Calculated properties

formula; space group; system; method; remark; result
indium gallium aluminum arsenide (InGa5AlAs7); R3m, no. 160; V(As)^{×} center (site 7 of 7), 42-atom simulation cell, with respect to the elemental phases; r2SCAN meta-GGA; doubtful; formation enthalpy 3.8 eV
zirconium iron germanide (ZrFe4Ge2); P42/mnm, no. 136; -; r2SCAN meta-GGA; -; calculated band gap 0.0 eV
HgTeCl; -; free-standing 2D crystal; SG4; -; ionization potential 5.3 eV
Ti4AuAg intermetallic; P4/mmm, no. 123; Ag(Ti)^{×} center (next to 4 Ag and 8 Ti), 24-atom simulation cell; DFT (PBEsol); -; near-Fermi-level density of states (DOS, window half-width ≈ 0.4 eV) 0.829 states/eV per atom
FePtCu2 intermetallic; I-4m2, no. 119; (100) facet, thickness t = 3.7 Å; HSE06 hybrid DFT; -; workfunction 4.4 eV
CrFe4Ir4; I4/mmm; -; MACE-MPA-0 (machine-learned potential); -; E_f 0.0 eV atom⁻¹
(110) wolframite-type MgMoO4 surface; -; thickness t = 10.9 Å; DFT (PBEsol); -; ionization potential 7.4 eV
V2FeNiSn2 intermetallic; I-42d, no. 122; Vac(Sn)^{×} center, 24-atom simulation cell; r2SCAN meta-GGA; doubtful; "net spin magnetisation per cell 2.098 μB; highest spin moment of any atom 2.795 μB"